Calculated properties

According to revPBE0, S-site As in Ba3SSe2 in C2/c (1 in 6) has a computed gap between the highest occupied and lowest unoccupied levels of 1.857 eV and a net spin magnetic moment per cell of 1 μ_B.
At the rMS-RPBEl level, Sc5As4S in Immm shows an electronic density of states near the Fermi level (within about 0.4 eV) of 0.211 states/eV per atom.
According to HSE06+D3(BJ), In7GaSe5S3 in Pm has a computed minimum vertical band gap of 1.389 eV and a hole eff. mass (directional harmonic avg.) of 0.308 m_0.
According to TASK, sodium copper trifluoride in Pnma has a magnetization M of 0.2 μB/atom.
According to PBEsol+D3, an isolated sheet of InSbSeTe2 (remark: doubtful) has a conduction band minimum below the vacuum level of 4.7 eV.
At the BEEF-vdW level, the thallium manganese tin chloride Tl2MnSnCl6 in R-3 (remark: not the ground state) shows a magnetization M of 0.5 μB/atom.
According to GGA-PBEsol, a (100)-oriented Ga3PAs2 surface in C2 (11.8 Å film) has a conduction band minimum below the vacuum level of 4.2 eV.
At the r²SCAN level, Hf-site In in orthorhombic perovskite strontium hafnate in Pnma (1 in 8) shows a net spin magnetic moment per cell of 1 μ_B and a highest spin moment of any atom of 0.122 μ_B.
According to LDA, the (110) surface of Rh-Cu compound Rh3Cu4 in I4/mmm (7.5 Å film) (remark: doubtful: it includes the strain energy of another functional's geometry) has a γ_surf of 2.7 J m-2.
At the r²SCAN level, the zirconium titanium niobium nitride Zr2TiNbN4 in P4mm shows a length of lattice vector a of 3.162 Å, a lattice parameter c of 8.937 Å, a mass density of 7.048 g/cm3, a mean nearest-neighbour distance of 2.163 Å and a minimum distance between any two atoms of 2.086 Å.
According to DD-RSH-CAM, ramsdellite titanium dioxide has a computed width of the largest electronic gap close to E_F of 5.217 eV and a computed gap between the highest occupied and lowest unoccupied levels of 5.217 eV. When TiO2 (phase not stated) is measured, the band gap is 3.2 eV (bulk).
At the rev-vdW-DF2 level, TaSn2SSe5 in Cm shows an electronic density of states near the Fermi level (within about 0.4 eV) of 0.236 states/eV per atom.
According to HSE, the Sr-Pd-Sn compound Sr3Pd2Sn3 in C2/m has an electronic density of states near the Fermi level (within about 0.2 eV) of 0.402 states/eV per atom.
At the GGA-PBEsol level, the Sc-Nb-Pd compound Sc3NbPd12 in P4/mmm shows an electronic density of states near the Fermi level (within about 0.4 eV) of 0.454 states/eV per atom.
According to r²SCAN, N-site B (5-fold site) in tantalum nitride Ta4N5 in I4/m (1 in 20) has a substitution energy of 2.1 eV.
At the GGA-PBEsol level, neutral interstitial Cu in ordered Cd0.25Zn0.75Te in R3m (32-atom cell, from the pure elements) shows a defect formation enthalpy ΔH_f of 1.9 eV.
At the r²SCAN level, a thin film exposing the (110) face of Cr-Mn-Al compound CrMnAl2 (about 10 Å thick, with Ga for the outermost Al) (remark: doubtful) shows a magnetization M of 0.0 μB/atom.
At the EAM (force field) level, Fe3CoPt2Ni6 in Pm shows a V/N of 11 Å³ per atom.
According to LDA, an isolated sheet of hafnium titanium tin sulfide HfTiSnS6 in Cm (1 layer) has a conduction band minimum below the vacuum level of 5.9 eV.
According to MACE-MPA-0 (machine-learned potential), FeCo4Ni3 in R3m (remark: without LO-TO splitting) has a highest-frequency Γ mode without LO–TO splitting of 259 1/cm.
At the GGA-PBEsol level, scandium(III) telluride in R-3c shows a length of lattice vector a of 7.144 Å, a lattice parameter c of 19.80 Å, a mass density of 5.382 g/cm3, a mean nearest-neighbour distance of 2.872 Å and a minimum distance between any two atoms of 2.872 Å. In the lab, Sc2Te3 (hexagonal) shows a density of 5.29 g/cm³ (298 K).
At the r2SCAN-L level, Sc substituting for Y in La5Y3Sb8 in R-3m (1 in 6) (remark: doubtful: it includes the strain energy of another functional's geometry) shows a substitution energy of 0.8 eV.
According to r²SCAN, Ga5N2As2Sb in Cm has a V/N of 18 Å³ per atom.
According to GW (G0W0@r2SCAN), TlO3Cl in R3m has a computed bandgap energy of 6.5 eV.